Simulation summary

According to PBE+D3(BJ), a neutral vacant Al site (Va_{Al}) (site 3 of 8) in trigonal Al₈Se₅S₃ [P3m1, no. 156] (vs. pure elements, 48 atoms/cell) has an E_f of 2.61 eV.